Relaxed structures from a DFT study of Si at the coincidence interface of Ru(0001) with Ti(0001)

They can include metastable forms and reference structures, such as a clean host or a free molecule. Learned potentials proposed many of the starting structures, and made any amorphous part.

A periodic cell (Ru95SiTi52), relaxed in r2SCAN with the first 29 atoms held:
148
Lattice="10.8168 0 0 -5.4084 9.3676 0 -5.4084 3.1225 21.8611" pbc="T T T"
Ti -4.581 6.018 18.827
Ti 5.49 3.174 18.908
Ti -2.504 3.744 18.884
Ti 0.239 4.628 18.886
Ti 3.228 5.356 18.884
Ti -1.746 6.794 18.908
Ti 1.175 7.486 18.897
Ti -6.671 8.085 18.908
Ti -3.651 8.953 18.884
Ti -0.779 9.666 18.897
Ti -8.731 10.269 18.897
Ti -5.787 10.888 18.886
Ti -2.787 11.906 18.886
Ru 3.575 4.398 21.034
Ru -4.574 4.484 21.018
Ru -1.848 4.523 21.034
Ru -5.912 6.779 21.018
Ru -3.257 6.791 21.018
Ru -0.455 6.775 21.002
Ru 2.245 6.794 21.012
Ru -4.653 9.132 21.034
Ru -1.913 9.085 21.012
Ru 0.827 9.14 21.046
Ru -7.3 9.213 21.002
Ru -0.58 11.433 21.002
Ru -8.667 11.541 21.012
Ru 0.93 4.431 21.095
Ru -3.303 11.407 21.095
Ru -5.962 11.584 21.095
Ru -0.524 2.112 1.321
Ru 2.182 2.115 1.321
Ru 4.906 2.117 1.34
Ru 7.613 2.122 1.348
Ru 3.545 4.439 1.319
Ru -1.868 4.477 1.319
Ru 0.827 4.457 1.321
Ru 6.255 4.457 1.311
Ru -3.239 6.813 1.312
Ru -0.536 6.815 1.34
Ru 2.176 6.773 1.348
Ru 4.877 6.782 1.312
Ru -4.603 9.137 1.32
Ru 3.524 9.121 1.341
Ru -1.895 9.156 1.348
Ru 0.828 9.141 1.363
Ru 0.828 1.333 3.438
Ru 3.53 1.341 3.439
Ru 8.95 1.332 3.441
Ru -0.524 3.675 3.438
Ru 2.182 3.674 3.438
Ru 4.886 3.678 3.422
Ru 7.602 3.681 3.431
Ru -1.878 6.016 3.422
Ru 0.822 6.01 3.44
Ru 3.531 6.003 3.431
Ru -3.238 8.367 3.431
Ru 4.887 8.358 3.423
Ru 6.242 1.339 3.458
Ru 6.238 6.017 3.453
Ru -0.531 8.361 3.457
Ru 2.183 8.351 3.457
Ru -0.523 2.114 5.591
Ru 2.183 2.112 5.59
Ru 4.876 2.103 5.59
Ru 7.591 2.111 5.6
Ru -1.869 4.449 5.585
Ru 0.831 4.457 5.59
Ru 3.526 4.454 5.583
Ru 6.234 4.453 5.555
Ru -3.221 6.795 5.555
Ru -0.508 6.794 5.59
Ru 2.18 6.8 5.599
Ru 4.888 6.802 5.556
Ru -4.574 9.146 5.584
Ru -1.871 9.14 5.6
Ru 0.83 9.139 5.591
Ru 3.531 9.152 5.589
Si -4.572 6.014 7.58
Ru -1.884 1.343 7.714
Ru 0.835 1.327 7.705
Ru 3.53 1.318 7.714
Ru 6.224 1.334 7.721
Ru -3.228 3.681 7.691
Ru -0.527 3.674 7.705
Ru 2.184 3.68 7.704
Ru 4.846 3.651 7.688
Ru -1.834 5.993 7.689
Ru 0.846 6.019 7.713
Ru 3.54 6.013 7.687
Ru -0.515 8.344 7.721
Ru -5.93 8.406 7.687
Ru -3.231 8.352 7.692
Ru 2.191 8.372 7.721
Ru 6.147 4.525 9.73
Ru -3.241 6.677 9.734
Ru 5.002 6.833 9.716
Ru 0.831 9.139 9.844
Ru -0.49 2.118 9.872
Ru 2.161 2.136 9.873
Ru 4.828 2.117 9.894
Ru 7.531 2.128 9.886
Ru -1.891 4.386 9.87
Ru 0.822 4.425 9.875
Ru 3.489 4.506 9.865
Ru -0.492 6.745 9.895
Ru 2.229 6.841 9.882
Ru -1.855 9.079 9.885
Ru -4.512 9.151 9.871
Ru 3.573 9.185 9.896
Ti 4.405 6.435 11.938
Ti -3.315 7.409 11.948
Ti -2.008 2.12 11.983
Ti 3.82 3.575 12.019
Ti -4.014 4.237 11.95
Ti -1.248 5.154 12.018
Ti 1.571 5.753 11.982
Ti -0.419 8.017 12.001
Ti 2.427 8.636 11.999
Ti -5.488 9.355 12.022
Ti -2.482 10.202 11.983
Ti 0.474 10.791 12.003
Ti 0.831 2.907 12.063
Ti -4.583 6.024 14.219
Ti 2.504 2.438 14.328
Ti 5.417 3.15 14.278
Ti -2.477 3.825 14.295
Ti 0.393 4.588 14.329
Ti 3.286 5.303 14.29
Ti -1.685 6.75 14.275
Ti 1.234 7.458 14.289
Ti -6.661 8.167 14.274
Ti -3.728 8.942 14.295
Ti -0.839 9.638 14.29
Ti 2.09 10.343 14.289
Ti -5.821 11.051 14.33
Ti 0.828 2.899 16.635
Ti 3.786 3.634 16.581
Ti -4.14 4.346 16.552
Ti -1.287 5.095 16.58
Ti 1.655 5.771 16.602
Ti -6.25 6.477 16.552
Ti -3.348 7.24 16.553
Ti -0.435 7.944 16.608
Ti 2.496 8.65 16.607
Ti -5.425 9.336 16.581
Ti -2.507 10.12 16.604
Ti 0.421 10.835 16.607
Ti -7.479 11.544 16.604

A slab (Ru95SiTi52, net moment 14.4 μB), relaxed in r2SCAN with the first 29 atoms held:
148
Lattice="10.8168 0 0 -5.4084 9.3676 0 0 0 32.56" pbc="T T F"
Ti 4.628 0.299 13.322
Ti 7.493 0.902 13.322
Ti -0.381 1.521 13.312
Ti 2.62 2.539 13.312
Ti 5.489 3.175 13.334
Ti 8.312 3.745 13.309
Ti 0.238 4.629 13.312
Ti 3.227 5.357 13.309
Ti 6.235 6.019 13.253
Ti -1.747 6.795 13.334
Ti 1.174 7.487 13.322
Ti 4.145 8.086 13.334
Ti -3.652 8.955 13.309
Ru 4.827 2.066 15.428
Ru 7.557 2.175 15.438
Ru 6.242 4.485 15.444
Ru -3.258 6.792 15.444
Ru -0.456 6.776 15.428
Ru 2.244 6.795 15.438
Ru 4.903 6.78 15.444
Ru -1.915 9.086 15.438
Ru 3.516 9.214 15.428
Ru 2.104 2.04 15.521
Ru -0.555 2.217 15.521
Ru 0.929 4.432 15.521
Ru 3.573 4.399 15.46
Ru -1.849 4.524 15.46
Ru -4.655 9.133 15.46
Ru 0.826 9.141 15.472
Ti 0.001 0.015 6.5
Ti 2.917 0.745 6.518
Ti 5.832 1.448 6.517
Ti 8.746 2.161 6.517
Ti 0.832 2.892 6.513
Ti 3.739 3.612 6.501
Ti 6.659 4.333 6.501
Ti -1.245 5.051 6.5
Ti 1.65 5.773 6.518
Ti 4.575 6.493 6.499
Ti -3.329 7.219 6.501
Ti -0.418 7.944 6.517
Ti 2.49 8.652 6.517
Ti 4.573 0.253 8.683
Ti 7.491 0.973 8.683
Ti -0.402 1.689 8.684
Ti 2.49 2.429 8.685
Ti 5.4 3.138 8.663
Ti 8.319 3.851 8.663
Ti 0.405 4.563 8.683
Ti 3.326 5.299 8.664
Ti 6.24 6.016 8.661
Ti -1.665 6.728 8.663
Ti 1.247 7.454 8.683
Ti 4.167 8.181 8.662
Ti -3.741 8.899 8.664
Ti 2.9 0.753 11.046
Ti 8.756 2.172 11.047
Ti 3.793 3.633 11.025
Ti 6.682 4.32 11.014
Ti -1.293 5.092 11.024
Ti 1.647 5.758 11.046
Ti 4.545 6.481 11.013
Ti -3.332 7.25 11.013
Ti 5.394 9.326 11.025
Ti 5.83 1.466 11.056
Ti 0.829 2.894 11.071
Ti -0.435 7.94 11.055
Ti 2.5 8.644 11.055
Ru 2.173 0.527 17.633
Ru 4.87 0.54 17.594
Ru 7.579 0.574 17.595
Ru 10.275 0.572 17.628
Ru 3.521 2.876 17.625
Ru 6.21 2.894 17.598
Ru 8.916 2.914 17.63
Ru -0.505 5.242 17.622
Ru 2.203 5.248 17.628
Ru 4.882 5.237 17.608
Ru 7.587 5.241 17.607
Ru -1.866 7.562 17.597
Ru 0.844 7.58 17.609
Ru 3.539 7.604 17.596
Ru 6.231 7.582 17.608
Ru 0.825 2.897 17.652
Ru -0.54 2.121 19.73
Ru 2.179 2.104 19.731
Ru 4.88 2.109 19.708
Ru 7.575 2.124 19.713
Ru -1.881 4.467 19.718
Ru 0.834 4.466 19.735
Ru 3.54 4.451 19.717
Ru 6.234 4.457 19.718
Ru -3.233 6.8 19.714
Ru -0.52 6.804 19.708
Ru 2.187 6.806 19.712
Ru 4.883 6.8 19.714
Ru -4.592 9.136 19.722
Ru -1.878 9.13 19.722
Ru 0.824 9.142 19.708
Ru 3.522 9.145 19.717
Ru 2.179 0.55 21.875
Ru 4.874 0.557 21.852
Ru 7.588 0.562 21.851
Ru 10.284 0.554 21.874
Ru 0.823 2.903 21.869
Ru 3.529 2.898 21.869
Ru 6.227 2.898 21.878
Ru 8.932 2.901 21.87
Ru -0.528 5.233 21.86
Ru 2.18 5.233 21.86
Ru 4.879 5.241 21.878
Ru 7.585 5.24 21.877
Ru -1.887 7.58 21.859
Ru 0.826 7.582 21.867
Ru 3.536 7.587 21.859
Ru 6.233 7.579 21.87
Ru -0.529 2.115 24.013
Ru 2.174 2.115 24.013
Ru 4.876 2.112 24.02
Ru 7.585 2.113 24.019
Ru -1.877 4.458 24.023
Ru 0.824 4.459 24.016
Ru 3.524 4.455 24.023
Ru 6.232 4.458 24.017
Ru -3.233 6.804 24.024
Ru -0.526 6.803 23.969
Ru 2.173 6.801 23.97
Ru 4.879 6.803 24.023
Ru -4.587 9.143 24.013
Ru -1.879 9.14 24.014
Ru 0.824 9.14 23.968
Ru 3.526 9.142 24.011
Si 0.821 7.583 26.023
Ru 2.173 0.557 26.059
Ru 4.884 0.57 26.064
Ru 7.58 0.568 26.062
Ru 10.289 0.556 26.062
Ru 0.821 2.894 26.059
Ru 3.523 2.892 26.056
Ru 6.235 2.892 26.06
Ru 8.941 2.896 26.054
Ru -0.542 5.236 26.065
Ru 2.187 5.236 26.065
Ru 4.877 5.241 26.06
Ru 7.588 5.241 26.061
Ru -1.891 7.574 26.065
Ru 3.536 7.57 26.064
Ru 6.23 7.587 26.055

A slab (Ru96SiTi52, net moment 12.1 μB), relaxed in r2SCAN with the first 29 atoms held:
149
Lattice="10.8168 0 0 -5.4084 9.3676 0 0 0 32.56" pbc="T T F"
Ti 4.628 0.299 13.322
Ti 7.493 0.902 13.322
Ti -0.381 1.521 13.312
Ti 2.62 2.539 13.312
Ti 5.489 3.175 13.334
Ti 8.312 3.745 13.309
Ti 0.238 4.629 13.312
Ti 3.227 5.357 13.309
Ti 6.235 6.019 13.253
Ti -1.747 6.795 13.334
Ti 1.174 7.487 13.322
Ti 4.145 8.086 13.334
Ti -3.652 8.955 13.309
Ru 4.827 2.066 15.428
Ru 7.557 2.175 15.438
Ru 6.242 4.485 15.444
Ru -3.258 6.792 15.444
Ru -0.456 6.776 15.428
Ru 2.244 6.795 15.438
Ru 4.903 6.78 15.444
Ru -1.915 9.086 15.438
Ru 3.516 9.214 15.428
Ru 2.104 2.04 15.521
Ru -0.555 2.217 15.521
Ru 0.929 4.432 15.521
Ru 3.573 4.399 15.46
Ru -1.849 4.524 15.46
Ru -4.655 9.133 15.46
Ru 0.826 9.141 15.472
Si 6.873 5.865 5.021
Ti 4.68 6.494 6.308
Ti -1.607 5.138 6.393
Ti 0.012 0.055 6.472
Ti 5.797 1.324 6.527
Ti 8.767 2.162 6.493
Ti 0.731 2.891 6.523
Ti 3.692 3.628 6.471
Ti -0.366 7.871 6.528
Ti 2.553 8.634 6.545
Ti 2.927 0.88 6.577
Ti 1.625 5.806 6.582
Ti 6.567 4.075 6.674
Ti -3.231 7.489 6.716
Ti 0.309 4.581 8.625
Ti 3.43 5.333 8.613
Ti 4.262 8.127 8.624
Ti 4.519 0.149 8.692
Ti 7.485 1.027 8.665
Ti -0.47 1.645 8.707
Ti 2.424 2.562 8.704
Ti 5.247 2.991 8.723
Ti 8.376 3.812 8.713
Ti 6.242 6 8.669
Ti -1.568 6.686 8.73
Ti 1.279 7.529 8.733
Ti -3.797 9.077 8.758
Ti 3.773 3.658 11.037
Ti 6.667 4.314 10.965
Ti -1.283 5.08 11.024
Ti 1.642 5.735 11.015
Ti 4.548 6.486 10.983
Ti -3.326 7.255 10.958
Ti 5.379 9.331 11.042
Ti 2.922 0.8 11.052
Ti 5.833 1.429 11.06
Ti 8.734 2.162 11.067
Ti 0.792 2.898 11.064
Ti -0.435 7.946 11.074
Ti 2.531 8.659 11.052
Ru 2.172 0.527 17.629
Ru 4.87 0.539 17.596
Ru 7.576 0.572 17.596
Ru 10.275 0.572 17.626
Ru 0.824 2.897 17.648
Ru 3.521 2.877 17.625
Ru 6.209 2.894 17.598
Ru 8.915 2.915 17.63
Ru -0.505 5.242 17.624
Ru 2.203 5.249 17.63
Ru 4.882 5.237 17.608
Ru 7.587 5.24 17.609
Ru -1.865 7.561 17.599
Ru 0.843 7.58 17.596
Ru 3.538 7.603 17.598
Ru 6.231 7.582 17.609
Ru -0.54 2.12 19.728
Ru 2.179 2.103 19.728
Ru 4.882 2.107 19.709
Ru 7.574 2.121 19.715
Ru -1.88 4.468 19.72
Ru 0.834 4.465 19.728
Ru 3.538 4.453 19.72
Ru 6.233 4.457 19.716
Ru -3.231 6.8 19.716
Ru -0.52 6.804 19.71
Ru 2.186 6.807 19.714
Ru 4.88 6.8 19.716
Ru -4.593 9.136 19.72
Ru -1.878 9.129 19.715
Ru 0.824 9.141 19.712
Ru 3.52 9.145 19.71
Ru 2.174 0.553 21.87
Ru 4.878 0.553 21.863
Ru 7.582 0.558 21.863
Ru 10.287 0.556 21.87
Ru 0.823 2.897 21.864
Ru 3.527 2.897 21.87
Ru 6.228 2.899 21.87
Ru 8.933 2.899 21.87
Ru -0.528 5.239 21.87
Ru 2.178 5.24 21.87
Ru 4.88 5.24 21.87
Ru 7.582 5.239 21.87
Ru -1.881 7.578 21.871
Ru 0.826 7.582 21.863
Ru 3.53 7.583 21.87
Ru 6.232 7.58 21.871
Ru -0.53 2.116 24.012
Ru 2.175 2.115 24.012
Ru 4.88 2.115 24.008
Ru 7.582 2.116 24.01
Ru -1.881 4.459 24.013
Ru 0.823 4.458 24.012
Ru 3.528 4.457 24.013
Ru 6.231 4.458 24.013
Ru -3.234 6.8 24.014
Ru -0.528 6.801 24.008
Ru 2.175 6.801 24.01
Ru 4.879 6.799 24.014
Ru -4.587 9.142 24.013
Ru -1.881 9.141 24.01
Ru 0.823 9.142 24.01
Ru 3.525 9.142 24.009
Ru 2.175 0.555 26.055
Ru 4.882 0.555 26.055
Ru 7.583 0.554 26.055
Ru 10.287 0.555 26.056
Ru 0.824 2.897 26.054
Ru 3.528 2.896 26.056
Ru 6.234 2.896 26.057
Ru 8.936 2.898 26.056
Ru -0.527 5.24 26.056
Ru 2.176 5.238 26.056
Ru 4.881 5.238 26.056
Ru 7.585 5.24 26.056
Ru -1.88 7.584 26.057
Ru 0.822 7.583 26.055
Ru 3.525 7.58 26.057
Ru 6.23 7.581 26.056

A slab (Ru96SiTi52, net moment 12.1 μB), relaxed in r2SCAN with the first 29 atoms held:
149
Lattice="10.8168 0 0 -5.4084 9.3676 0 0 0 32.56" pbc="T T F"
Ti 4.628 0.299 13.322
Ti 7.493 0.902 13.322
Ti -0.381 1.521 13.312
Ti 2.62 2.539 13.312
Ti 5.489 3.175 13.334
Ti 8.312 3.745 13.309
Ti 0.238 4.629 13.312
Ti 3.227 5.357 13.309
Ti 6.235 6.019 13.253
Ti -1.747 6.795 13.334
Ti 1.174 7.487 13.322
Ti 4.145 8.086 13.334
Ti -3.652 8.955 13.309
Ru 4.827 2.066 15.428
Ru 7.557 2.175 15.438
Ru 6.242 4.485 15.444
Ru -3.258 6.792 15.444
Ru -0.456 6.776 15.428
Ru 2.244 6.795 15.438
Ru 4.903 6.78 15.444
Ru -1.915 9.086 15.438
Ru 3.516 9.214 15.428
Ru 2.104 2.04 15.521
Ru -0.555 2.217 15.521
Ru 0.929 4.432 15.521
Ru 3.573 4.399 15.46
Ru -1.849 4.524 15.46
Ru -4.655 9.133 15.46
Ru 0.826 9.141 15.472
Si -3.125 8.771 5.053
Ti 0.081 0.016 6.307
Ti -0.761 8.027 6.417
Ti 5.892 1.372 6.537
Ti 0.864 2.921 6.491
Ti 6.634 4.21 6.514
Ti -1.207 5.04 6.479
Ti 1.559 5.768 6.537
Ti 4.54 6.514 6.473
Ti 8.819 2.144 6.553
Ti 3.767 3.75 6.562
Ti 2.467 8.672 6.574
Ti 3.038 1.02 6.735
Ti -3.411 6.943 6.665
Ti -0.288 1.635 8.647
Ti 1.162 7.472 8.629
Ti 4.276 8.217 8.613
Ti -3.73 8.884 8.645
Ti 7.539 1.031 8.731
Ti 5.362 3.031 8.678
Ti 8.317 3.906 8.651
Ti 0.344 4.509 8.712
Ti 3.274 5.432 8.683
Ti 6.094 5.87 8.73
Ti -1.599 6.685 8.709
Ti 4.679 0.201 8.758
Ti 2.454 2.606 8.786
Ti 2.898 0.75 10.988
Ti 8.797 2.179 11.039
Ti 3.827 3.681 11.031
Ti 6.696 4.271 11.021
Ti -1.31 5.081 11.048
Ti 1.622 5.756 11.042
Ti 4.523 6.504 11.027
Ti -3.332 7.253 10.962
Ti 2.496 8.618 11.029
Ti 5.405 9.325 10.986
Ti 5.838 1.47 11.075
Ti 0.82 2.895 11.089
Ti -0.421 7.919 11.057
Ru 2.172 0.527 17.632
Ru 4.87 0.539 17.596
Ru 7.577 0.572 17.597
Ru 10.276 0.572 17.626
Ru 0.825 2.896 17.649
Ru 3.521 2.876 17.624
Ru 6.209 2.894 17.598
Ru 8.915 2.914 17.63
Ru -0.506 5.242 17.623
Ru 2.203 5.249 17.63
Ru 4.882 5.237 17.608
Ru 7.587 5.24 17.608
Ru -1.865 7.561 17.599
Ru 0.844 7.58 17.596
Ru 3.538 7.603 17.598
Ru 6.231 7.582 17.608
Ru -0.539 2.12 19.728
Ru 2.179 2.104 19.728
Ru 4.882 2.107 19.71
Ru 7.574 2.121 19.715
Ru -1.88 4.468 19.72
Ru 0.834 4.466 19.727
Ru 3.538 4.453 19.719
Ru 6.234 4.457 19.715
Ru -3.231 6.8 19.716
Ru -0.52 6.804 19.71
Ru 2.187 6.807 19.714
Ru 4.88 6.8 19.716
Ru -4.593 9.136 19.72
Ru -1.878 9.129 19.715
Ru 0.825 9.141 19.712
Ru 3.521 9.145 19.71
Ru 2.174 0.552 21.87
Ru 4.878 0.553 21.863
Ru 7.582 0.558 21.863
Ru 10.287 0.556 21.87
Ru 0.823 2.897 21.865
Ru 3.527 2.897 21.87
Ru 6.229 2.899 21.87
Ru 8.934 2.899 21.87
Ru -0.527 5.239 21.87
Ru 2.178 5.24 21.87
Ru 4.88 5.24 21.87
Ru 7.583 5.239 21.87
Ru -1.881 7.578 21.87
Ru 0.826 7.582 21.863
Ru 3.53 7.583 21.87
Ru 6.233 7.58 21.871
Ru -0.53 2.116 24.012
Ru 2.175 2.115 24.012
Ru 4.88 2.114 24.008
Ru 7.582 2.116 24.01
Ru -1.88 4.459 24.013
Ru 0.824 4.458 24.012
Ru 3.528 4.456 24.013
Ru 6.232 4.458 24.013
Ru -3.233 6.8 24.014
Ru -0.528 6.801 24.008
Ru 2.175 6.8 24.01
Ru 4.879 6.799 24.014
Ru -4.587 9.141 24.013
Ru -1.881 9.141 24.01
Ru 0.823 9.142 24.009
Ru 3.525 9.142 24.008
Ru 2.175 0.555 26.055
Ru 4.882 0.555 26.055
Ru 7.583 0.553 26.055
Ru 10.287 0.555 26.056
Ru 0.824 2.897 26.054
Ru 3.528 2.896 26.056
Ru 6.234 2.895 26.056
Ru 8.937 2.898 26.056
Ru -0.527 5.24 26.056
Ru 2.176 5.238 26.055
Ru 4.881 5.238 26.056
Ru 7.585 5.24 26.056
Ru -1.88 7.583 26.056
Ru 0.823 7.583 26.055
Ru 3.525 7.58 26.056
Ru 6.231 7.581 26.056

A slab (Ru96SiTi52, net moment 12.1 μB), relaxed in r2SCAN with the first 29 atoms held:
149
Lattice="10.8168 0 0 -5.4084 9.3676 0 0 0 32.56" pbc="T T F"
Ti 4.628 0.299 13.322
Ti 7.493 0.902 13.322
Ti -0.381 1.521 13.312
Ti 2.62 2.539 13.312
Ti 5.489 3.175 13.334
Ti 8.312 3.745 13.309
Ti 0.238 4.629 13.312
Ti 3.227 5.357 13.309
Ti 6.235 6.019 13.253
Ti -1.747 6.795 13.334
Ti 1.174 7.487 13.322
Ti 4.145 8.086 13.334
Ti -3.652 8.955 13.309
Ru 4.827 2.066 15.428
Ru 7.557 2.175 15.438
Ru 6.242 4.485 15.444
Ru -3.258 6.792 15.444
Ru -0.456 6.776 15.428
Ru 2.244 6.795 15.438
Ru 4.903 6.78 15.444
Ru -1.915 9.086 15.438
Ru 3.516 9.214 15.428
Ru 2.104 2.04 15.521
Ru -0.555 2.217 15.521
Ru 0.929 4.432 15.521
Ru 3.573 4.399 15.46
Ru -1.849 4.524 15.46
Ru -4.655 9.133 15.46
Ru 0.826 9.141 15.472
Si -1.336 9.231 5.039
Ti 5.773 1.379 6.33
Ti -3.092 7.494 6.4
Ti 10.797 0.002 6.48
Ti 8.709 2.123 6.545
Ti 0.736 2.985 6.518
Ti 3.758 3.636 6.471
Ti -1.355 5.059 6.514
Ti 4.636 6.583 6.511
Ti 2.511 8.629 6.495
Ti 6.675 4.324 6.56
Ti 1.76 5.703 6.586
Ti -0.244 7.734 6.659
Ti 2.717 0.951 6.76
Ti 7.4 0.94 8.642
Ti 5.355 3.026 8.623
Ti 6.315 6.076 8.601
Ti 4.581 0.231 8.685
Ti -0.35 1.67 8.672
Ti 8.353 3.796 8.706
Ti 0.326 4.659 8.688
Ti 3.477 5.299 8.679
Ti -1.739 6.707 8.719
Ti 4.138 8.258 8.686
Ti -3.843 8.854 8.734
Ti 2.423 2.668 8.765
Ti 1.378 7.426 8.766
Ti 2.908 0.766 10.974
Ti 5.827 1.456 11.024
Ti 8.742 2.142 11.04
Ti 3.826 3.647 11.04
Ti 6.66 4.332 10.983
Ti -1.296 5.092 11.042
Ti 1.68 5.72 11.044
Ti 4.572 6.51 11.008
Ti -3.347 7.241 11.019
Ti -0.437 7.935 11.023
Ti 0.779 2.916 11.076
Ti 2.503 8.656 11.071
Ti 5.38 9.35 11.052
Ru 2.172 0.527 17.631
Ru 4.87 0.539 17.596
Ru 7.577 0.572 17.596
Ru 10.275 0.572 17.625
Ru 0.825 2.896 17.648
Ru 3.521 2.876 17.624
Ru 6.21 2.894 17.598
Ru 8.915 2.915 17.63
Ru -0.505 5.242 17.624
Ru 2.203 5.249 17.63
Ru 4.882 5.237 17.608
Ru 7.587 5.241 17.608
Ru -1.865 7.561 17.598
Ru 0.843 7.58 17.596
Ru 3.539 7.603 17.598
Ru 6.231 7.582 17.608
Ru -0.539 2.12 19.729
Ru 2.179 2.104 19.728
Ru 4.882 2.107 19.71
Ru 7.574 2.121 19.714
Ru -1.88 4.468 19.72
Ru 0.834 4.465 19.728
Ru 3.538 4.452 19.719
Ru 6.234 4.457 19.715
Ru -3.231 6.8 19.716
Ru -0.52 6.805 19.71
Ru 2.187 6.807 19.714
Ru 4.88 6.8 19.716
Ru -4.593 9.136 19.72
Ru -1.878 9.129 19.715
Ru 0.825 9.141 19.712
Ru 3.521 9.145 19.71
Ru 2.174 0.553 21.87
Ru 4.878 0.553 21.863
Ru 7.582 0.558 21.863
Ru 10.287 0.556 21.87
Ru 0.823 2.897 21.864
Ru 3.527 2.897 21.87
Ru 6.228 2.899 21.87
Ru 8.934 2.9 21.87
Ru -0.528 5.239 21.87
Ru 2.178 5.24 21.87
Ru 4.88 5.24 21.87
Ru 7.582 5.239 21.87
Ru -1.881 7.578 21.871
Ru 0.826 7.582 21.863
Ru 3.53 7.583 21.87
Ru 6.233 7.58 21.871
Ru -0.53 2.116 24.012
Ru 2.175 2.115 24.012
Ru 4.88 2.115 24.008
Ru 7.582 2.116 24.01
Ru -1.881 4.459 24.013
Ru 0.824 4.458 24.012
Ru 3.528 4.456 24.013
Ru 6.232 4.458 24.013
Ru -3.233 6.8 24.014
Ru -0.528 6.801 24.008
Ru 2.175 6.801 24.009
Ru 4.879 6.8 24.014
Ru -4.587 9.142 24.013
Ru -1.881 9.141 24.01
Ru 0.823 9.142 24.009
Ru 3.525 9.142 24.008
Ru 2.175 0.555 26.055
Ru 4.882 0.555 26.055
Ru 7.583 0.554 26.055
Ru 10.287 0.555 26.056
Ru 0.824 2.897 26.054
Ru 3.528 2.896 26.056
Ru 6.234 2.896 26.056
Ru 8.937 2.898 26.056
Ru -0.527 5.24 26.056
Ru 2.176 5.238 26.056
Ru 4.881 5.238 26.056
Ru 7.585 5.24 26.056
Ru -1.88 7.584 26.056
Ru 0.823 7.583 26.055
Ru 3.526 7.58 26.056
Ru 6.23 7.581 26.056
